Simulation summary

According to TASK on r2SCAN geometries, Ti-doped InGaZnO₄ (R3m, 25% of Zn sites substituted, 3.1×10²¹ cm⁻³) (Ga and Zn on separate crystal planes, periodically arranged neutral dopants, cell fixed to the undoped r2SCAN one, site point group m, spin-orbit interaction omitted) (remark: not checked against measurements; another form is close in energy, and other methods may prefer it; dopant states pin the Fermi level, so the carrier count is an estimate; the valence band edge is ill-defined) has a mean energy of the third-lowest majority-spin Ti d conduction-band level relative to the VBM of 4.45 eV, a bottom of the third-lowest majority-spin Ti d level in the conduction band (above the valence band edge) of 4.32 eV, a top of the third-lowest majority-spin Ti d level in the conduction band (above the valence band edge) of 4.58 eV, a third-lowest majority-spin Ti-d level occupancy in the conduction band of 5 % and a share on Ti of the third-lowest majority-spin Ti d level in the conduction band of 81 %.